First-principles data

crystal & space group & case & method & remark & As 3d binding energy shift with respect to the pristine bulk [eV] & As 3d BE shift due to initial-state effects, relative to the perfect lattice [eV] & screening contribution to the As 3d binding-energy shift with respect to the pristine crystal [eV] \\
\hline
zinc-blende GaAs & F-43m & B on Ga's site next to Cu on Ga's site, charge -2, atom: As with 1 B at 2.14 Å, 1 Cu at 2.38 Å and 2 Ga at 2.45 to 2.46 Å, 2.1 Å from the defect & r2SCAN ΔSCF & such values missed their lab check; one k-point can split like atoms by about 0.3 eV & -0.70 & -0.72 & 0.02 \\